With HSEsol, we obtain for a Mg atom occupying a Sr lattice site in cubic perovskite strontium ferrate(IV) [Pm-3m] (1 out of 7) a net spin moment of the cell of 28 μB and a largest spin moment on one atom of 3.615 μB.
Calculations on Ti substituting for Na in Na [Im-3m] (1 in 32) with MS-B86bl (remark: doubtful) yield a net spin moment of the cell of 3.669 μB.
Calculations on neutral antisite W on the Ti sublattice in O8Ti2VW [Cmmm] (24-atom supercell) with HISS (remark: not the ground state) yield a net spin moment of the cell of 6 μB and a largest spin moment on one atom of 2.159 μB.
With r²SCAN+D3(BJ)-ATM, we obtain for a N atom occupying an O lattice site (site 4 of 4) in ordered ScTa0.5Nb0.5O4 [C2] (1 out of 32) a net spin moment of the cell of 1 μB and a largest spin moment on one atom of 0.642 μB.
With PBEsol, we obtain for neutral antisite Sc on the Mg sublattice in MgMnSc2 [P4/mmm] (32-atom supercell) (remark: doubtful) a net spin moment of the cell of 6.865 μB.
Calculations on an As atom occupying a Se lattice site in Ag3BrSe3Te [R3m] (1 out of 12) with r2SCAN yield a net spin moment of the cell of 1 μB and a largest spin moment on one atom of 0.338 μB.
Calculations on neutral antisite In on the As sublattice (site 1 of 5) in As5BGa2In2 [Cm] (50-atom supercell) with LDA yield a net spin moment of the cell of 0.000 μB and a largest spin moment on one atom of 0.000 μB.
With r2SCAN, we obtain for a Bi atom occupying a Se lattice site in FrScSe2 [P63/mmc] (1 out of 16) (remark: doubtful: the moment doesn't fit the electron count, so bands are partly filled on this k-mesh) a net spin moment of the cell of 0.778 μB and a largest spin moment on one atom of 0.292 μB.
With LDA, we obtain for an Ir atom occupying a Te lattice site in paratellurite (tellurium(IV) oxide) (1 out of 8) a net spin moment of the cell of 1 μB and a largest spin moment on one atom of 0.551 μB.
Calculations on a neutral Pb vacancy in a sheet of PbZnTe2 (36-atom cell) with r2SCAN yield a net spin moment of the cell of 2 μB and a largest spin moment on one atom of 0.373 μB.
Calculations on a neutral missing Cs atom in Cs2SiZn [Cmcm] (32-atom supercell) with HSE06 (remark: doubtful) yield a net spin moment of the cell of 1 μB.
With HSE06, we obtain for a neutral missing In atom (site 3 of 7) in ordered In0.875Ga0.125P0.125As0.875 [P1] (32-atom supercell) (remark: doubtful) a net spin moment of the cell of 0.500 μB and a largest spin moment on one atom of 0.277 μB.
Calculations on an O atom occupying a F lattice site in F6MnSr [R-3m] (1 out of 24) with r²SCAN+rVV10 (remark: doubtful) yield a net spin moment of the cell of 11 μB and a largest spin moment on one atom of 2.558 μB.
Calculations on a Br atom occupying an O lattice site in BaCu2O2 [I41/amd] (1 out of 12) with r²SCAN+D4 (remark: doubtful: the moment doesn't fit the electron count, so bands are partly filled on this k-mesh) yield a net spin moment of the cell of 0.750 μB and a largest spin moment on one atom of 0.131 μB.
Calculations on In substituting for Sn in SnZrBr6 [C2/m] (1 in 4) with TASK yield a net spin moment of the cell of 1 μB and a largest spin moment on one atom of 0.386 μB.
Calculations on P substituting for O (site 2 of 3) in Cs3HSe2O8 [C2/m] (12.5% P) with r2SCAN yield a net spin moment of the cell of 1 μB.
Calculations on Y substituting for Zr in ZrO2 [Pca21] (1 in 8) with WC yield a net spin moment of the cell of 0.986 μB and a largest spin moment on one atom of 0.338 μB.
With TPSSh, we obtain for a neutral missing Te atom in ordered PbSe0.5Te0.5 [P4/nmm] (32-atom supercell) a net spin moment of the cell of 0.000 μB and a largest spin moment on one atom of 0.000 μB.
Calculations on a neutral missing Nb atom in half-Heusler GeIrNb (24-atom supercell) with OFR2 (remark: doubtful) yield a net spin moment of the cell of 0.333 μB and a largest spin moment on one atom of 0.055 μB.
Calculations on a neutral Ge-on-Se antisite (site 1 of 4) in KLaGeSe4 [P21] (28-atom cell) with LAK yield a net spin moment of the cell of 2 μB and a largest spin moment on one atom of 0.558 μB.
With r²SCAN+rVV10, we obtain for a Ga atom occupying a C lattice site in 3R β-CCuNS (1 out of 8) a net spin moment of the cell of 0.980 μB and a largest spin moment on one atom of 0.205 μB.
Calculations on a Cl atom occupying an O lattice site (site 4 of 4) in FO4RbS [P-1] (1 out of 16) with LDA yield a net spin moment of the cell of 1 μB and a largest spin moment on one atom of 0.375 μB.
With r²SCAN+D3(BJ), we obtain for a B atom occupying a C lattice site in BaCF2O3Zn [P63/m] (B doping level: 16.7%) a net spin moment of the cell of 1 μB and a largest spin moment on one atom of 0.197 μB.
Calculations on a Ce atom occupying a Nb lattice site in Cu3Nb2O8 [P-1] (1 out of 4) with HSE06 (remark: not the ground state; doubtful) yield a net spin moment of the cell of 3 μB and a largest spin moment on one atom of 0.744 μB.
With HSE12s, we obtain for a Fe atom occupying a Mn lattice site in AgIn2MnTe4 [I-42m] (1 out of 4) a net spin moment of the cell of 15.76 μB and a largest spin moment on one atom of 4.651 μB.
With RS-DDH, we obtain for a Te atom occupying a vanadium lattice site in palmierite-type strontium orthovanadate (1 out of 4) (remark: doubtful) a net spin moment of the cell of 1 μB.
With r²SCAN+D3(BJ)-ATM, we obtain for a Bi atom occupying a S lattice site (site 8 of 8) in ordered Cd0.75Hg0.25S [P1] (1 out of 16) (remark: doubtful) a net spin moment of the cell of 0.333 μB and a largest spin moment on one atom of 0.083 μB.
Calculations on a Ce atom occupying a La lattice site in tetragonal lanthanum orthoniobate (Ce doping level: 25%) with PBEsol+SOC yield a net spin moment of the cell of 0.921 μB, a largest spin moment on one atom of 0.858 μB and a largest orbital moment on one atom, in size of 0.596 μB.
Calculations on a neutral missing Br atom in Br6InSnY [P312] (27-atom supercell) with r²SCAN+rVV10 yield a net spin moment of the cell of 1 μB and a largest spin moment on one atom of 0.331 μB.
Calculations on a Se atom occupying a Br lattice site in lithium bromide [P42/mnm] (1 out of 16) with BEEF-vdW yield a net spin moment of the cell of 0.998 μB and a largest spin moment on one atom of 0.503 μB.
With vdW-DF-C09, we obtain for a Si atom occupying a Bi lattice site (site 2 of 3) in nevskite (bismuth monoselenide) (Si doping level: 5.56%) (remark: doubtful) a net spin moment of the cell of 0.386 μB and a largest spin moment on one atom of 0.040 μB.
Calculations on a P atom occupying a Ti lattice site in tetragonal lead titanium oxide [P4mm] (1 out of 8) with r²SCAN+rVV10 (remark: doubtful: it relaxed to a cell whose proportions differ from the given one's by over 8%) yield a net spin moment of the cell of 1 μB and a largest spin moment on one atom of 0.148 μB.